Computed values

compound  symmetry  expt.  theory  remark  formation energy per atom [eV/atom]
LaAl4  I4/mmm  LaAl4 (β'): formation enthalpy -176 kJ/mol  MS2  doubtful: it includes the strain energy of another functional's geometry  -0.40
ZrSn2Se6  C2/m  -  PET-OMAD-S (machine-learned potential)  doubtful: it includes the strain energy of another functional's geometry  -0.64
Ag2SbPS6  Cm  -  MS2  doubtful: it includes the strain energy of another functional's geometry  -0.08
beta-Y2Si2O7  C2/m  -  vdW-DF-cx  doubtful: it includes the strain energy of another functional's geometry  -3.36
SiH  P-3m1  -  r2SCAN+D3(BJ)  -  0.04
Al3Ga3As4Sb2  Cm  -  AM05  -  -0.28
Ti2TaNbSi2Ge2  Pmm2  -  DFT (PBE)  -  -0.38
InGaS3  R32  -  PBE+D4  doubtful: it includes the strain energy of another functional's geometry  -0.69
MgHfAs2  I-42d  -  DFT (PBEsol)  -  -0.43
sphalerite-type CdSe  -  CdSe (P63mc): formation enthalpy -0.7546 eV/atom  PET-OMAD-S (machine-learned potential)  -  -0.57
SnBiSbTe4  R3m  -  rev-vdW-DF2  -  -0.21
HfNbMo2Co4Si4  Pm  -  SevenNet-l3i5 (machine-learned potential)  -  -0.70
GeC7  P-43m  -  DFT (LDA)  -  0.71
ordered Si1.5Sn0.5C  Cm  -  RPBE  doubtful: it includes the strain energy of another functional's geometry  0.56
LaPtIn  P-62m  -  DFT (PBEsol)  -  -0.97
CoNiGeSi  Pmc21  -  MACE-MPA-0 (machine-learned potential)  -  -0.40